[r2SCAN ΔSCF on r2SCAN+rVV10 geometries] bare TiN(100), surface Ti atom (bonded to 5 N, and to Cl of the adsorbate; 0.1 Å below the adsorbate-free surface's top heavy atom; one of 4 alike) beside the adsorbed product of the step Si2Cl6 → SiCl3* + SiCl3* (SiCl3 = trichlorosilyl), coverage 0.86 per nm² (remark: its lab check passed, but had no case like this; the product may have lower forms): ΔEB(Ti 2p3/2) relative to the substrate line = 0.21 eV, initial-state Ti 2p3/2 chemical shift referenced to the substrate signal = 0.32 eV, core-hole screening contribution to the Ti 2p3/2 BE shift relative to the substrate signal = -0.11 eV